α-cristobalite SiO2(101) with 4.9 single silanols per nm², surface O atom (bonded to H and Si, and to Mo of the adsorbate; donating an H bond to O; 0.2 Å below the adsorbate-free surface's top heavy atom) beside the adsorbed product of the step O-MoCl4* + iPrOH → O-MoCl3(OiPr)* + HCl (earlier: MoCl5 binds at O-H and loses Cl as HCl), coverage 0.61 per nm² by r²SCAN ΔSCF on r²SCAN+rVV10 geometries (remark: its lab check passed, but had no case like this; the product may have lower forms) => O 1s binding energy (referenced to the vacuum level of the adsorbate-free surface, calibrated to one measured line) 538.97 eV, O 1s binding energy shift relative to the substrate peak 1.00 eV, initial-state component of the O 1s binding energy shift with respect to the substrate line 1.14 eV, final-state (screening) contribution to the O 1s binding energy shift from the substrate line -0.14 eV
gaseous SiF4(NMe3), name: tetrafluoro(trimethylamine)silicon by binary-encounter-Bethe (BEB) theory on Hartree-Fock orbitals with an ωB97M-V threshold (remark: not checked against measurements) => total electron-impact ionization cross section at 12 eV 0.0650 Å², total electron-impact ionization cross section at 15 eV 0.336 Å², total electron-impact ionization cross section at 20 eV 2.31 Å², total electron-impact ionization cross section at 30 eV 7.25 Å², total electron-impact ionization cross section at 50 eV 12.5 Å², total electron-impact ionization cross section at 70 eV 14.4 Å²
silicon, nearest-neighbor V_Si–Cl_i pair, N↑ − N↓ equivalent to 0 μB at q = +1 and 1 μB at q = 0 by r2SCAN (remark: may be a broken-symmetry spin state; this method missed its lab check) => charge-state transition level (+/0) referenced to the VBM 0.47 eV, charge-state transition level (+/0) under the CBM 0.30 eV
low-density a-InGaZnO4 (ρ = 5.53 g/cm³), In atom (with a share of the trapped electrons; neighbours O at 2.12, 2.26, 2.29 and 2.48 Å; nearest metal In at 2.89 Å; 1.85 Å from the defect) at an O vacancy (charge 0; the missing O was bonded to 2 In and 1 Ga; nearest metals In at 1.9 Å, In at 2.0 Å, Ga at 2.9 Å, Zn at 3.9 Å and Zn at 4.0 Å) by r2SCAN (remark: such values missed their lab check, which had only other elements; a learned potential made the glass; the sign means little, as η is near 1) => ¹¹⁵In nuclear quadrupole coupling constant (C_Q) 314 MHz, quadrupolar asymmetry 0.92
rhodium in Fm-3m, no. 225, Bi_Rh by RPBE + defect scattering theory => Δρ_0/c in the dilute limit 3.80 μΩ cm per at.%
bare NiAl(110) slab, reaction [C6H6N]* + MoCl5 → Cl* + [C6H6N]MoCl4 at a full inhibitor layer of aniline (bound by aniline → C6H6N* + ½ H2; 4.3 per nm²), surface cell area 0.92 nm² by r²SCAN+rVV10 (remark: not checked against measurements; other bonds change too) => final-state energy with products adsorbed, relative to reactants at infinite separation -1.81 eV, reaction energy from the separated reactants to the separated products -0.44 eV
otherwise bare Ge(001)-(2×1) strained +1.5% in plane, reaction BH2* → BH* + H* (decomposition of an adsorbed fragment; the group's H moves to a surface Ge atom that is three or more bonds from its site, and its B atom bonds to a surface Ge atom that is bonded to its site) at the two atoms of one dimer (Ge-BH2 and Ge-H), 2.64 nm² supercell by rev-vdW-DF2//r²SCAN+rVV10 (remark: not checked against measurements; the surface rearranged as it relaxed) => ΔE_rxn 0.59 eV, reaction energy into the product at the optimal site identified 0.23 eV
elementary step CH3O* + * → CH3* + O* on tetragonal MoSi2(112) with Si termination by harmonic transition-state theory on RPBE//rev-vdW-DF2 => 200 °C forward rate constant, log10(k/s⁻¹) -7.6, 300 °C forward rate constant, log10(k/s⁻¹) -3.8, 400 °C forward rate constant, log10(k/s⁻¹) -1.1, log10 k_b (s⁻¹ per site, unit coverages) at 300 °C -10.7
free pair of neutral boron and rhodium atoms, ΔE = E_pair − ΣE_atom, lowest electronic state identified by scalar-relativistic MP2 (remark: not checked against measurements) => interaction energy ΔE_int at 0.4 Å 883.7 eV, interaction energy ΔE_int at 0.45 Å 637.0 eV, interaction energy ΔE_int at 0.5 Å 471.0 eV, interaction energy ΔE_int at 0.6 Å 270.0 eV, interaction energy ΔE_int at 0.7 Å 157.5 eV, interaction energy ΔE_int at 0.8 Å 89.60 eV
4H-silicon carbide, Ti_Si, 4H polytype, charge -1, spin 1/2, on the quasi-cubic site of Si, about C1 symmetry, nucleus: Ti with 4 C at 2.02 to 2.12 Å, part of the defect and with the most spin by r²SCAN on HSE06 geometries (remark: not fully relaxed; sensitive to the k-mesh) => atomic spin population (Voronoi partitioning) 0.716 electrons
CH3 adsorbed on N/Ti-terminated TiN(100) by RPBE//rev-vdW-DF2 (remark: the same calculation in rev-vdW-DF2 missed its lab check) => energy of adsorption (negative = exothermic) -1.46 eV, E_f (vs. CH4(g), H2(g)) 0.91 eV
Pd single atom on defective free-standing 1H-WSe2 monolayer with a four-atom vacancy (1 W + 3 neighbouring Se) cut from the upper side by RPBE on r²SCAN+rVV10 geometries (remark: not checked against measurements; leaving the opening costs more) => E_b(top→bottom) through the sheet, referenced to the landing site 0.60 eV, ΔE‡ for passage through the sheet from the most stable site 0.76 eV
chlorinated monoclinic HfO2(-111), with 2.3 terminal Cl and 6.9 bridging Cl per nm², recoil ejection of Cl from the surface, kick along the outward normal to the Cl atom, which has 2 Cl-Hf bonds to the surface and lies 0.69 Å below the highest atom, 1.31 nm² cell at 0 K, one trajectory after a recoil of 6.276 eV by r²SCAN molecular dynamics => atomic-sphere magnetic moment of the Cl at t = 9.17 fs 0.00 μ_B, atomic-sphere magnetic moment of the Cl at t = 19.6 fs 0.00 μ_B, atomic-sphere magnetic moment of the Cl at t = 29.52 fs 0.00 μ_B, atomic-sphere magnetic moment of the Cl at t = 43.26 fs 0.00 μ_B, atomic-sphere magnetic moment of the Cl at t = 59.35 fs 0.00 μ_B, atomic-sphere magnetic moment of the Cl at t = 77.29 fs 0.00 μ_B
amorphous In-Zn oxide (In:Zn = 1:3), H atom (neighbours Zn at 1.68 Å (which has 4 O), Zn at 1.73 Å (4 O); nearest O at 2.52 and 2.57 Å) at interstitial H (charge -1; as H on metal; nearest metals Zn at 1.7 Å, Zn at 1.7 Å, Zn at 2.6 Å, In at 3.0 Å and Zn at 3.1 Å) by r2SCAN (remark: such values missed their lab check, which had only other elements; a learned potential made the glass; usually not the lowest form at this charge; includes a lasting rearrangement of the glass) => ²H quadrupolar coupling constant (C_Q) 0.074 MHz, quadrupolar asymmetry 0.09
reaction cyclo[C(C(C)(CH2))CHCC(C)CHCH]* → CH2C(C)C(CHC)CHCHCC* on Ru(10-11) by r²SCAN+rVV10//rev-vdW-DF2 (remark: the same calculation in rev-vdW-DF2 missed its lab check) => energy barrier for the surface reaction from the adsorbed initial state 0.56 eV
aqueous oxidation of the Si-Si bond of Si(OSiH3)(SiH3)2-SiH3 (a cluster model of silicon under its native oxide) by HO2⁻, stepwise oxidative pathway, 1 M etchant, 3 added explicit waters by ωB97M-V/C-PCM//B3LYP-D4 (remark: this method missed its lab check) => ΔG_RC relative to isolated reactants (T = 25 °C) 27.8 kJ mol⁻¹, Gibbs energy at 25 °C of intermediate 1 (bond not yet cleaved) with respect to the infinitely separated reactants 8.2 kJ mol⁻¹, Gibbs energy of the second transition state relative to the separated reactants (Si-O forms and Si-O breaks, 25 °C) 14.6 kJ/mol, free energy of intermediate 2 (an adduct) with respect to the isolated reactants at 25 °C -10.1 kJ mol⁻¹, Gibbs energy of the third transition state relative to the separated reactants (Si-O forms, Si-Si breaks and O-O breaks, 25 °C) 11.5 kJ/mol, ΔG of the product complex vs. separated reactants (25 °C) -528.6 kJ mol⁻¹
2H-molybdenum disulfide, nearest-neighbor C_S–Ti_Mo pair, 2H polytype, at the measured lattice, charge -1, Cs symmetry, local vibrational mode: the 2nd highest of 3 by r2SCAN => kinetic energy distribution (KED) fraction for the C atom in the defect 0.89, kinetic energy fraction of the mode localized on a Mo neighbor at 2.01 Å from the defect C 0.06, kinetic energy fraction of the mode localized on a Mo neighbor at 2.00 Å from the defect C 0.03, tilt of the defect C atom's oscillation direction away from the c-axis 86 °
an O vacancy with added 2 H near the interface of amorphous Al2O3 on amorphous InGaZn4O7, 0.2 Å into the amorphous InGaZn4O7 from interface 2 by r2SCAN (remark: one site in one model; the passivant doesn't stay bonded at the defect; this method missed its lab check) => O-H bond distance, charge state +4 0.969 Å, harmonic O-H bond-stretching frequency, q = +4 3632 1/cm, anharmonic O–H stretch-mode frequency at charge state +4 3425 1/cm, harmonic ω(O-D) at charge state +4 2644 1/cm, anharmonic fundamental O–²H stretch wavenumber, charge state +4 2534 1/cm
non-crystalline Al2O3 with 7.2 surface OH groups per square nanometer, inhibitor layer of 2,2,6,6-tetramethyl-3,5-heptanedione (enol) (bound by Hthd + OH* → C11H19O2* + H2O), 0.9 molecules per nm² in a 1.11 nm² surface cell by r²SCAN+rVV10 (remark: one patch of a glass that a learned potential made; the slab has a lower form) => average O-Al distance in the surface bonds 1.87 Å, mean Bader charge of the largest adsorbed fragment of a molecule -0.89 e, dipole moment change per cell with respect to the uninhibited surface (positive end outward = positive) 0.62 e Å
amorphous multicomponent oxide with In, Ga and Zn cations in a mole ratio of 3:1:1, O atom (bonded to 2 In, 1 Ga and 1 Zn; to 1 In, 1 Ga and 1 Zn without the defect; 2.74 Å from the defect) at an O vacancy (charge 0; the missing O was bonded to 2 In, 1 Ga and 1 Zn; nearest metals In at 1.4 Å, Ga at 1.7 Å, Zn at 2.5 Å, In at 2.5 Å and In at 3.7 Å) by LAK on r²SCAN geometries (remark: such values missed their lab check; a learned potential made the glass; the sign means little, as η is near 1) => C_Q (e²qQ/h) of ¹⁷O 3.70 MHz
reaction Ru(CO)4(OH2)(g) → Ru(CO)4(g) + H2O(g) by ωB97M-V//ωB97X-D3(BJ) (remark: not checked against measurements) => bond dissociation energy (BDE) at 0 K 0.32 eV
fcc Cu(111) / ≈10 Å melt-quenched a-W2N / fcc Cu(111), the lowest in energy of 3 small samples, listed from the bottom up, close-packed rows parallel, the two leads twinned by PBEsol (remark: the same calculation in r2SCAN missed its lab check; a learned potential made the glass) => rigid work of separation at the weakest rigid cut 3.23 J m⁻², relaxed work of separation at the weakest rigid cut 3.13 J m⁻², rigid work of separation between the lower Cu and the W2N 3.46 J m⁻², rigid work of adhesion of the W2N/top Cu interface 3.51 J m⁻²
amorphous multicomponent oxide with In, Ga and Zn cations in a mole ratio of 2:1:1, O atom (bonded to 2 In, 1 Ga and 1 Zn at 1.91 to 2.24 Å), no defects, quench #1 by r²SCAN with semicore states (remark: such values missed their lab check; a learned potential made the glass) => C_Q (e²qQ/h) of ¹⁷O 1.66 MHz
reaction Mo(PhEt)2* → Mo(cyclo[C(CHCH3)CHCHCHCHCH])(PhEt)* + H* on Mo(110) precovered with 9.1 O per nm², 1.75 nm² cell, PhEt: ethylbenzene by harmonic transition-state theory on optB88-vdW//rev-vdW-DF2 (remark: the same calculation in rev-vdW-DF2 missed its lab check on clean surfaces' barriers; any barrier to entering the layer is left out) => log10 of the reactive uptake coefficient at 300 °C, excluding site blocking by the layer 0.0